ordered KInAs₀.₂₅P₀.₇₅ (space group P1) was studied in LDA (remark: doubtful: it includes the strain energy of another functional's geometry), where its energy of mixing from KInP and KInAs in the C2/m structure equals 1.207 meV/atom.